Calculated properties

We ran HISS on oxygen interstitial defect in amorphous In-Ga-Zn oxide of metal composition In:Ga:Zn = 3:1:1 (at a site where it rests at charge 0 as a peroxide ion, with O bonded to Ga at 1.95 Å, Zn at 2.14 Å, In at 2.30 Å, and O bonded to Zn at 2.09 Å, In at 2.26 Å, In at 2.43 Å) (remark: a learned potential made the glass; not checked against measurements, and a related check on crystals missed; a single hole may be bound too weakly; one site in one model; includes a lasting rearrangement of the glass) and found that its effective correlation energy U is -0.64 eV. When interstitial molecular O2 in amorphous InGaZnO4 (at a site beside a void where it rests at charge 0 as a triplet O2 molecule, with O bonded to no metal, and O bonded to Zn at 2.25 Å) is calculated with r2SCAN (remark: a learned potential made the glass; not checked against measurements, and a related check on crystals missed; one site in one model), the effective correlation energy U is 0.37 eV. When a Si dangling bond (backed by three Si, a model of the Pb1 centre) near the interface of SiO2 layer on Si(001) (0.7 Å into the Si from interface 2) is calculated with TASK (remark: one site in one model; the same calculation in HSE06 failed its lab check), the effective correlation energy U for defect charge q = 0 is 1.20 eV. When N_O in amorphous In-Zn oxide (In:Zn = 1:5) (at an O site originally bonded to Zn at 1.96 Å, Zn at 1.99 Å, Zn at 2.01 Å, Zn at 2.09 Å) is calculated with DD-PBE0 (remark: a learned potential made the glass; not checked against measurements, and a related check on crystals missed; a single hole may be bound too weakly; one site in one model), the effective correlation energy U is -0.35 eV. When N on O's site in amorphous In-Zn oxide (In:Zn = 1:3) (at an O site originally bonded to Zn at 1.92 Å, Zn at 1.96 Å, Zn at 1.99 Å, Zn at 2.02 Å) is calculated with DD-PBE0 (remark: a learned potential made the glass; not checked against measurements, and a related check on crystals missed; a single hole may be bound too weakly; one site in one model), the effective correlation energy U is -0.21 eV. When oxygen interstitial (O_i) in amorphous In-Zn oxide with In:Zn = 2:1 (at a site where it rests at charge 0 as a peroxide ion, with O bonded to Zn at 2.08 Å, In at 2.18 Å, In at 2.44 Å, and O bonded to In at 2.26 Å, In at 2.27 Å) is calculated with HISS (remark: a learned potential made the glass; not checked against measurements, and a related check on crystals missed; a single hole may be bound too weakly; one site in one model; includes a lasting rearrangement of the glass), the effective correlation energy U is -1.35 eV. When one N atom replacing one O atom in amorphous In-Ga-Zn oxide (In:Ga:Zn atomic ratio 1:2:1) (at an O site originally bonded to Zn at 1.99 Å, In at 2.16 Å, Ga at 2.18 Å, In at 2.23 Å) is calculated with HSE06 (remark: a learned potential made the glass; not checked against measurements, and a related check on crystals missed; a single hole may be bound too weakly; one site in one model), the effective correlation energy U is 1.44 eV. We ran TASK on V_O near the a-SiO2/a-InGaZnO4 interface (0.8 Å into the amorphous InGaZnO4 from interface 1, at a site bonded to 1 Ga + 1 In + 1 Si) (remark: one site in one model; a lower structure may be missing; the same calculation in HSE06 missed its lab check) and found that its effective correlation energy U for defect charge q = +1 is -1.08 eV.